First-principles data

formula, symmetry, case, theory, remark, result, measured
Ni3Fe, "I4/mmm, no. 139", keeping the Ni3Al lattice, optB86b-vdW, -, total magnetic moment per atom 1.13 μB/atom, "unstrained Ni3Fe (Cu3Au type, Pm-3m): saturation moment per atom 1.2 μB (0 K, ordered state)"
C14H4Te12, "P-1, no. 2", under 1.5 GPa, r2SCAN+D3(BJ), -, lattice constant a 6.654 angstrom; b 6.749 angstrom; lattice parameter c 13.80 angstrom; volumetric mass density 4.917 g/cm^3; mean nearest-neighbour (NN) spacing 1.574 angstrom; shortest center-to-vertex distance in the H coordination polyhedron 1.087 angstrom, -
LuLi4, I4/m, -, HSE03, -, theoretical bandgap energy 0.00 eV, -
Co6Sn5Al, "Cmmm, no. 65", ↑↓↑↓ spin stacking of (001) planes, DFT (r2SCAN), -, total magnetic moment per atom 0.00 μB/atom, -
Zn3PbTe4, "Pm-3m, no. 221", -, TM, -, volume 25.5 Å^3/atom, -
HfNi6Zn, "P-6m2, no. 187", -, OFR2, doubtful: it includes the strain energy of another functional's geometry, heat of formation -0.26 eV atom⁻¹, -
VPt3Zn2, P4/mmm, -, SevenNet-l3i5 (machine-learned potential), without LO-TO splitting, highest phonon wavenumber at q = 0 (without LO–TO splitting) 269 1/cm, -
Hf2VS2Se4, "Cm, no. 8", -, r2SCAN+D3(BJ), -, shortest center-to-vertex distance in the Se coordination polyhedron 2.530 angstrom; maximum first-shell bond length around selenium 2.713 angstrom, -
sulfur, "P41212, no. 92", under 4 GPa, vdW-DF-C09, doubtful, average DOS within approximately ±0.2 eV of the Fermi level 0.458 states/eV per atom, -
Cu2CdSiSe4, "Ama2, no. 40", -, SCAN+rVV10, -, average DOS within approximately ±0.4 eV of the Fermi level 0.337 states/eV per atom, -
Zn3Sb2, R-3c, -, hybrid DFT (HSE06), -, average DOS within approximately ±0.2 eV of the Fermi level 0.055 states/eV per atom, -
AsOF, "Cc, no. 9", -, r2SCAN+D3(BJ), -, average electron effective mass 0.89 m0, -